Computed values

formula	symmetry	functional	remark	ΔHf [eV atom⁻¹]
Mg3Zn3S2Se4	Cm	DFT-PBEsol	-	-1.00
KAgTe	P63/mmc	vdW-DF3-opt1	doubtful: it includes the strain energy of another functional's geometry	-0.64
Pd₂CuIn	P4/mmm, No. 123	DFT (LDA)	doubtful: it includes the strain energy of another functional's geometry	-0.38
NaMgSb	P4/nmm	DFT-PBEsol	-	-0.50